DFT results

Calculations on BN (space group F-43m, no. 216) (in tension along [110], other stresses relaxed) with RPBE (remark: past the first instability in r2SCAN) yield a true tensile stress (at 15% tensile strain) of 74.4 GPa, a true tensile stress (at 17.5% tensile strain) of 78.3 GPa, a true tensile stress (at 20% tensile strain) of 80.1 GPa, a true tensile stress (at 22.5% tensile strain) of 80.0 GPa and a true tensile stress (at 25% tensile strain) of 78.4 GPa.